Simulation summary

PtNiAl2 (Fm-3m) by PBEsol => lowest optical phonon at the zone centre (negative if imaginary) 121.2 cm⁻¹
Hg3PI3 (Pm) by PBEsol => lowest optical phonon at the zone centre (negative if imaginary) 17.69 cm⁻¹
Mg4AuCu2Al (C2/m) by PBEsol => lowest optical phonon at the zone centre (negative if imaginary) 45.51 cm⁻¹
Mn2Hf3Si4 (C2/m, #12) by PET-OMat-S (machine-learned potential) => lowest optical phonon at the zone centre (negative if imaginary) 91.22 cm⁻¹
Ge3SeTe2 (P3m1) by vdW-DF-C09 => lowest optical phonon at the zone centre (negative if imaginary) 67.61 cm⁻¹
Y6Ga2O (Fm-3m, #225) by PBEsol => lowest optical phonon at the zone centre (negative if imaginary) 21.01 cm⁻¹
C12O12Ru4S4 (I-43m, #217), at 4.5 GPa by rVV10 => lowest optical phonon at the zone centre (negative if imaginary) 83.05 cm⁻¹
InGa4Al2As7 (R3m) by MACE-MPA-0 (machine-learned potential) => lowest optical phonon at the zone centre (negative if imaginary) 29.72 cm⁻¹